First-principles data

- LaPdIn2 (001) [Cmcm], 7.5 Å thick film: mBEEF work function φ 3.92 eV
- SrPdRuGe2 [I-4m2], (100) surface, 4.2 Å film: optB88-vdW work function φ 4.04 eV